Calculated properties

formula, symmetry, system, functional, remark, heat of formation [eV per atom]
Ti3HfSi4, Pmmm, -, PET-OMAD-S (machine-learned potential), -, -0.58
ZnHg2Cd3Te6, P3m1, -, DFT (r2SCAN), -, -0.42
InGaSb2, C2/m, -, SevenNet-0 (machine-learned potential), -, 0.02
TaYLa2O7, Cmmm, -, DFT (PBE), doubtful: it includes the strain energy of another functional's geometry, -3.30
PtIr2TiSi4, Pm, -, DFT (PBEsol), -, -0.54
HfZrO4 (hafnium zirconate), Cmmm, -, DFT (PBEsol), -, -3.56
SnZnFe4W2, R-3m, spins ferromagnetic, DFT (PBE), -, 0.14
TaZrCSi, R3m, -, revPBE, doubtful: it includes the strain energy of another functional's geometry, -0.57